| Formula | Symmetry | Case | Functional | Remark | Result |
|---|---|---|---|---|---|
| rutile GeO2 | P42/mnm, no. 136 | migration of the In interstitial, +3 charge state | DFT-r2SCAN | In r2SCAN a form with the displaced host atom further from the guest, or the host further rearranged, lies up to 0.5 eV below the lowest compact form | E_mig along [0 0 1] 0.83 eV; upper bound on the 3D migration barrier 1.01 eV |
| double perovskite Ba2InNbO6 | - | N on the O site | r2SCAN with HSE06 band edges | further charges may be stable | trap level Et − Ev (3+/2+) 0.85 eV; trap depth Ec − Et (3+/2+) 4.27 eV; trap level Et − Ev (2+/0) 1.50 eV; trap depth Ec − Et (2+/0) 3.62 eV; acceptor ionization energy (0/−) 1.81 eV; trap depth Ec − Et (0/−) 3.31 eV |
| Hf3Zn3N | Fd-3m | dilute La solute | DFT-r2SCAN | it replaces Hf | enthalpy of solution at saturation 1.96 eV; ΔV on adding the solute 12.6 Å³ per solute atom |
| hexagonal La2O3 | P-3m1, no. 164 | migration of the W interstitial, +6 charge state | DFT-r2SCAN | - | migration energy barrier Em parallel to the (0 0 1) plane 1.96 eV; upper bound on the 3D migration barrier 2.83 eV |
| BaSeF6 | R-3m | (11-20) surface, ending in 2 F over BaSeF2 | DFT-r2SCAN | - | E_surf 0.16 J m⁻² |
| beta′-MoO3(0 0 1) | - | outermost layer a half-occupied layer of O, subsurface Mo2O3, O, O, Mo2O3 and 4 O | DFT-r2SCAN | - | change in distance of the outermost O atoms from the slab midplane on relaxation 0.14 Å |
| LaSi5 | C2/m | (100) surface, ending in Si over Si and Si | DFT-r2SCAN | - | E_surf 0.74 J m⁻² |
| orthorhombic YF3 | - | vacancy-mediated F self-diffusion, +1 charge state | DFT-r2SCAN | not checked against measurements | migration energy for a single jump over the third-shortest distance (2.58 Å) 0.29 eV |
| spinel MgRh2O4(1 1 1) | - | outermost layer a half-occupied layer of Rh, subsurface Mg | DFT-r2SCAN | - | isotropic part of the surface stress tensor (positive for tension) -0.6 N/m |
| rhombohedral Sb2Se3 | R-3m | Sb migration by the vacancy mechanism, charge: 3, path: the easiest | HSE06 on a learned potential's paths | - | migration barrier Em 0.65 eV |
| orthorhombic CdSbS2Cl | Pnma, no. 62 | F on the S site, crystallographic site 4c, frac. coords. [0.05, 0.25, 0.61] | DFT-HSE06 | - | trap level Et − Ev (+/−) 1.92 eV; trap depth Ec − Et (+/−) 0.49 eV |
| Y4Rh9Ge5 | R-3m | (10-11) surface, ending in half a plane of Rh over Y, Rh and Y | DFT-r2SCAN | - | change in distance of the outermost Rh atoms from the slab midplane on relaxation -0.14 Å |